Compound  System  Theory  Result
sphalerite-type AlN with Li and P occupying 12.5% and 12.5% of the cation sublattice, respectively  fully relaxed Al36Li6P6N48 supercell, one special quasi-random structure  r²SCAN+rVV10  effective coordination number of Al 3.8; mean bond length of Al 1.874 Å; effective coordination number of P 3.6; mean bond length of P 1.665 Å; effective coordination number of Li 3.7; mean bond length of Li 1.997 Å
(Al, V) co-doped monoclinic ZrO2 (P21/c) with 3.12% Al and 3.12% V on the cation sites  fully relaxed Zr30AlVO64 supercell, one special quasi-random structure  r²SCAN+rVV10  effective coordination number of Al 5.6; mean bond length of Al 1.956 Å; effective coordination number of Zr 6.6; mean bond length of Zr 2.134 Å; effective coordination number of V 4.3; mean bond length of V 1.816 Å
aluminum-doped HfO2 in the polar Pca2_1 phase, Al on 12.5% of cation sites with compensating V_O on 3.12% of O sites  0% biaxial strain relative to the polar phase's (111) plane, lowest-energy orientation for this phase, one Hf28Al4O62 SQS cell  r²SCAN+rVV10  effective coordination number of Al 5.0; mean bond length of Al 1.886 Å; effective coordination number of Hf 6.4; mean bond length of Hf 2.112 Å; effective coordination number of O 3.1; mean bond length of O 2.077 Å
layered hexagonal (held flat) AlN with Mg on 25% of the cation sites and W on 8.33% of the cation sites  stress-free, one quasi-random Al32Mg12W4N48 cell  r²SCAN+rVV10  effective coordination number of Al 4.4; mean bond length of Al 1.947 Å; effective coordination number of W 4.5; mean bond length of W 1.935 Å; effective coordination number of Mg 4.7; mean bond length of Mg 2.087 Å
Mg/W co-doped rocksalt AlN with 37.5% Mg and 12.5% W on the cation sites  fully relaxed Al24Mg18W6N48 supercell, one special quasi-random structure  r²SCAN+rVV10  effective coordination number of Al 5.5; mean bond length of Al 2.040 Å; effective coordination number of Mg 5.8; mean bond length of Mg 2.149 Å; effective coordination number of W 5.2; mean bond length of W 1.989 Å
sphalerite-type AlN with B and Lu occupying 16.7% and 16.7% of the cation sublattice, respectively  fully relaxed Al32B8Lu8N48 supercell, one special quasi-random structure  r²SCAN+rVV10  effective coordination number of Al 3.9; mean bond length of Al 1.897 Å; effective coordination number of Lu 4.1; mean bond length of Lu 2.175 Å; effective coordination number of B 3.2; mean bond length of B 1.540 Å
AlN:Mg,V (8.33 and 4.17 cat%, respectively), layered hexagonal structure with the layers fixed flat  fully relaxed Al42Mg4V2N48 supercell, one special quasi-random structure  r²SCAN+rVV10  effective coordination number of Al 4.7; mean bond length of Al 1.946 Å; effective coordination number of Mg 4.9; mean bond length of Mg 2.073 Å; effective coordination number of V 4.2; mean bond length of V 1.872 Å
sphalerite-type Al0.67Sc0.33N with Zn and Si occupying 4.17% and 4.17% of the cation sublattice, respectively  fully relaxed Al28Sc16Si2Zn2N48 supercell, one special quasi-random structure  r²SCAN+rVV10  effective coordination number of Al 4.0; mean bond length of Al 1.909 Å; effective coordination number of Sc 4.0; mean bond length of Sc 2.069 Å; effective coordination number of Zn 4.0; mean bond length of Zn 2.037 Å